Computed values

formula	space group	case	theory	remark	result
Ta2C(01-11) on top of ZrSiO4(110)	-	-	r²SCAN+rVV10	-	minimum distance across the interface d_min 2.04 Å; potential step due to the interface dipole 0.229 eV
Si0.53125Ge0.46875/Si0.25Ge0.71875Sn0.03125 heterojunction, coherently strained to (001)-oriented Ge	-	-	HSE06+SOC	-	band offset CBM(Si0.25Ge0.71875Sn0.03125) − CBM(Si0.53125Ge0.46875) 0.337 eV; band offset VBM(Si0.53125Ge0.46875) − VBM(Si0.25Ge0.71875Sn0.03125) -0.174 eV; calculated energy gap of Si0.53125Ge0.46875 0.646 eV; calculated energy gap of Si0.25Ge0.71875Sn0.03125 0.809 eV
RbGeI3(110) on top of RbO(001)	-	-	r²SCAN+rVV10	-	work of separation W_sep 0.334 J/m²; minimum distance across the interface d_min 3.74 Å; potential step due to the interface dipole 2.96 eV
Re(0001) on top of GaSe(0001) (P6_3/mmc)	-	-	r²SCAN+rVV10	this method failed a lab check: work of separation	work of separation W_sep 1.09 J/m²
Ni2Si(001) on top of Au(111), coincidence cell 2	-	-	r²SCAN+rVV10	-	work of separation W_sep 2.84 J/m²; minimum distance across the interface d_min 2.41 Å; work function of Ni2Si minus that of Au -0.298 eV
SrBi2O4(100)/tetragonal ZrO2(001)	-	-	r²SCAN+rVV10 with HSE06 band edges	-	band offset VBM(SrBi2O4) − VBM(ZrO2) 1.37 eV; band offset CBM(SrBi2O4) − CBM(ZrO2) -0.788 eV
YMg(100)/Ba2Bi2O5(100) interface	-	-	r²SCAN+rVV10 with HSE06 band edges	this method failed a lab check: a barrier's change between two metals on one substrate	n-SBH 0.523 eV; p-SBH 2.21 eV
interface between Rh(111) and orthorhombic perovskite-type LaInO3(100)	-	-	r²SCAN+rVV10	this method failed a lab check: a work of adhesion's change between two substrates	work of separation W_sep 1.85 J/m²; work of adhesion (limited to the metal's work of cohesion) 1.85 J/m²; contact angle (CA) 108 deg
LaYO3(100)/Ag2SeO4(011)	-	-	r²SCAN+rVV10 with HSE06 band edges	-	band offset VBM(LaYO3) − VBM(Ag2SeO4) 0.379 eV; band offset CBM(LaYO3) − CBM(Ag2SeO4) 4.70 eV
HfY4N5	I4, #79	-	DFT (r2SCAN)	-	shear elastic modulus 138 GPa; E-modulus 331 GPa
Fm-3m Ag(110) on Pnma ScAlO3(100)	-	-	r²SCAN+rVV10	this method failed a lab check: work of separation	work of separation W_sep 1.06 J/m²
I-43m Li3NbO4(110) on P21/c Pb2O3(10-1)	-	-	r²SCAN+rVV10	-	work of separation W_sep 0.716 J/m²; minimum distance across the interface d_min 1.80 Å; potential step due to the interface dipole -0.644 eV
In3AlN4	Cm	-	DFT (r2SCAN)	-	calculated bandgap energy 0.73 eV
TlAgCa	P-6m2, #187	(10-12) surface	DFT (r2SCAN)	-	surface energy per unit area 0.71 J/m²
P63/mmc WS2(0001) on P63mc ZnO(0001)A	-	-	r²SCAN+rVV10	-	work of separation W_sep 0.582 J/m²; minimum distance across the interface d_min 2.62 Å; potential step due to the interface dipole -0.546 eV
Ni5Lu2B4	C2/m, #12	-	DFT (r2SCAN)	-	K0 174 GPa